DFT-r2SCAN gives P substituting for Co at the coincidence interface of Si-terminated CoSi2(111) with Si-terminated 3C-SiC(111) (lowest-energy site, one solute atom per 1.10 nm², 9:13 surface unit cell match, twist angle 13.9°, SiC strain 1.5% and 1.5%) (remark: an idealized interface, with no sites tried inside the SiC) a shortest P-Si distance from the solute of 2.31 Å, a Bader charge of the P solute of -1.82 e and a Voronoi volume of the P solute of 13.3 Å³.
DFT-PBEsol gives randomly distributed substitutional P on Ru sites in Ru [#194] (3.1 for every 100 atomic sites of the perfect crystal) a density of states at the Fermi level of 0.79 states/(eV atom).
LC-ωPBE-D3(BJ)/SMD//B3LYP-D4 gives aqueous-phase Si-C bond scission by acidic hydrolysis (H3O⁺) in the Si(CH2SiH3)2(OH)-CH2SiH3 cluster model of SiC or SiCO (3 extra explicit H2O, [etchant] = 1 M, dissociative mechanism) (remark: this method missed its lab check; probably too high, as the hydronium must stay beside the bond) a Gibbs energy of the reactant complex relative to the separated reactants (25 °C) of 25.2 kJ/mol, a Gibbs energy of the first transition state relative to the separated reactants (H transfer, 25 °C) of 158.2 kJ/mol, a Gibbs energy of the first intermediate relative to the separated reactants (with the bond whole, 25 °C) of 141.9 kJ/mol, a Gibbs energy of the second intermediate relative to the separated reactants (with the bond broken and nothing in its place, 25 °C) of 130.6 kJ/mol, a Gibbs energy of the third intermediate relative to the separated reactants (with the bond broken and nothing in its place, 25 °C) of 122.7 kJ/mol and a Gibbs energy of the product complex relative to the separated reactants (25 °C) of -46.8 kJ/mol.
DFT-r2SCAN gives Ge [#227] (uniaxial tension along [111] superimposed on a constant hydrostatic pressure of 4 GPa, other stress components relaxed, stress and strain relative to the hydrostatic state) a volume change (at 1% tensile strain) of 0.6 %, a volume change (at 2.5% tensile strain) of 1.6 %, a volume change (at 5% tensile strain) of 3.4 %, a volume change (at 7.5% tensile strain) of 5.3 %, a volume change (at 10% tensile strain) of 7.2 % and a volume change (at 12.5% tensile strain) of 9.1 %.
rev-vdW-DF2 gives CH2CCH adsorbed on the Mo(110) surface a shortest bond from adsorbate C to surface Mo of 2.13 Å, a longest C-H bond length within the adsorbate of 1.10 Å and a longest C-C bond length within the adsorbate of 1.44 Å.
CCSD(T)//PBE0-D3(BJ) gives the gas-phase reaction MgCp(OtBu) → MgCp + OtBu (remark: not checked against measurements) a bond dissociation enthalpy at 298 K of 412.9 kJ/mol.
HSE06 on r2SCAN geometries gives an In atom (bonded to 6 O; to 5 O without the defect; 3.45 Å from the defect) at an O vacancy holding one H (charge -1; as H on metal; the missing O was bonded to 3 In; nearest metals In at 1.8 Å, In at 1.9 Å, In at 2.2 Å, In at 3.5 Å and In at 3.5 Å) in amorphous In2O3 (remark: such values missed their lab check, which had only other elements; a learned potential made the glass; it may ionize in a larger cell; metals trap two of the electrons, and in HSE06 such forms are almost never as stable as charge +1) a quadrupole coupling C_Q of ¹¹⁵In of -241 MHz.
transition-state theory on r2SCAN+rVV10 gives tetrakis(dimethylamido)hafnium adsorbed on a full inhibitor layer of 3-hexyne (bound by hexyne → C6H9* + ½ H2; 3.0 per nm²), less one molecule per cell, on clean platinum (111) surface (1.67 nm² of surface per supercell) (remark: not checked against measurements; with estimated vibrations) a Arrhenius activation energy of molecular desorption (250 °C) of 1.03 eV, a log10 of the prefactor of molecular desorption in s⁻¹ (250 °C) of 19.1, a log10 of the rate constant of molecular desorption in s⁻¹ (150 °C) of 6.8, a log10 of the rate constant of molecular desorption in s⁻¹ (250 °C) of 9.2 and a log10 of the rate constant of molecular desorption in s⁻¹ (350 °C) of 10.7.
DD-r2SCAN gives an Os-on-Zr substitution (Os(Zr)) in monoclinic ZrO2 (overall spin moment 1 μB when the defect charge is +3, 2 μB when it is +2) a mass-weighted displacement ΔQ between the charge states (+3/+2) of 1.94 amu^½ Å and a largest displacement of an atom between the charge states (+3/+2) of 0.12 Å.
LAK on r2SCAN geometries gives an O atom (bonded to 1 In, 1 Ga and 1 Zn; 2.82 Å from the defect) at an O vacancy (charge +2; the missing O was bonded to 2 Ga and 1 Zn; nearest metals Zn at 1.8 Å, Ga at 2.2 Å, Ga at 2.3 Å, Zn at 2.9 Å and Zn at 3.4 Å) in non-crystalline InGaZnO4 (remark: such values missed their lab check; a learned potential made the glass) a quadrupole coupling C_Q of ¹⁷O of 3.92 MHz.
HSE06 + Boltzmann transport with a constant relaxation time predicts that Chevrel-phase TlMo6S8 (geometry optimized at the r²SCAN level) (remark: the same calculation in r2SCAN missed its lab check on Hall coefficients for a constant mean free path) has an ordinary weak-field Hall coefficient at 295 K (negative if electron-like) (field along a) of -19.9 ×10⁻¹⁰ m³/C, an ordinary weak-field Hall coefficient at 295 K (negative if electron-like) (field along c) of -12.0 ×10⁻¹⁰ m³/C and an ordinary weak-field Hall coefficient at 295 K (negative if electron-like) (averaged over directions) of -17.3 ×10⁻¹⁰ m³/C.
HSE06 + Boltzmann transport with a constant mean free path gives A15 Ta3Sb (geometry optimized at the r²SCAN level) (remark: not checked against measurements) a transverse orbital magnetoresistance Δρ/ρ (averaged over three axes, with field times mean free path at 100 T nm) of 5.0 %, a transverse orbital magnetoresistance Δρ/ρ (averaged over three axes, with field times mean free path at 1000 T nm) of 110 %, a longitudinal orbital magnetoresistance Δρ/ρ (averaged over three axes, with field times mean free path at 100 T nm) of 1.6 % and a longitudinal orbital magnetoresistance Δρ/ρ (averaged over three axes, with field times mean free path at 1000 T nm) of 18 %.